Crystal	Space group	Method	Energy of formation [eV per atom]
1T-NbSe2	P-3m1, trigonal	vdW-DF-cx	-0.9
MnOsF7	P3m1	r²SCAN+U	-2.3